Computed values

| formula | functional | barrier height for holes going from the film to the substrate [eV] | barrier height for electrons going from the substrate to the film [eV] | experimental value |
|---|---|---|---|---|
| aluminum carbide (0001) (R-3m)/germanium(111) (Fd-3m) heterointerface, fit 2 | r²SCAN+rVV10 with HSE06 band edges | -1.66 | -0.189 | - |
| germanium dioxide (101) (P4₂/mnm)/tetraindium tritelluride (100) (Pnnm) heterointerface | r²SCAN+rVV10 with HSE06 band edges | -3.08 | 0.201 | - |
| Ibam SiSe2(010) on F-43m InAs(110) | r²SCAN+rVV10 with HSE06 band edges | -1.40 | 0.963 | - |
| R3m Ga3PO7(11-20) on P42/mnm MgSb2O6(001) | r²SCAN+rVV10 with HSE06 band edges | -1.11 | 1.08 | - |
| CaPdF₆(01-12) (R-3)/silicon(110) (Fd-3m) heterointerface | r²SCAN+rVV10 with HSE06 band edges | -3.12 | 0.196 | - |
| zinc oxide (0001)B (P6₃mc)/gallium nitride (111)A (F-43m) heterointerface | r²SCAN+rVV10 with HSE06 band edges | -0.287 | -0.769 | the interface of GaN with ZnO: valence band offset 0.8 eV (GaN's edge is the higher, film, ZnO grown by plasma-enhanced MBE, XPS/UPS); the interface of ZnO with GaN: conduction band offset 0.6 eV (in size, (0001) face, sputtered polycrystalline ZnO on GaN(0001), type II, higher oxygen, photoemission) |
| ditellurium pentoxide (001) (P2₁)/beryllium oxide (0001)A (P6₃mc) heterointerface | r²SCAN+rVV10 with HSE06 band edges | 2.83 | -3.43 | - |
| Ba₂ZnSb₂(010) (Ibam)/hafnium oxide (001) (Pbca) heterointerface, fit 2 | r²SCAN+rVV10 with HSE06 band edges | 4.91 | -0.489 | - |
| RbLaSe₂(0001) (R-3m)/barium titanate (210) (P4mm) heterointerface, fit 2 | r²SCAN+rVV10 with HSE06 band edges | 1.48 | 1.07 | - |
| AlGaN₂(010) (Pmc2₁) [wurtzite (10-10)]/MgAl₂C₂(10-11) (P-3m1) heterointerface | r²SCAN+rVV10 with HSE06 band edges | -2.28 | -0.420 | - |
| barium oxide (100) (Fm-3m)/LaCuO₂(01-12) (R-3m) heterointerface | r²SCAN+rVV10 with HSE06 band edges | -0.269 | -0.859 | - |
| I41/amd ZrSiO4(100) on F-43m InAs(110) | r²SCAN+rVV10 with HSE06 band edges | -3.74 | 2.46 | - |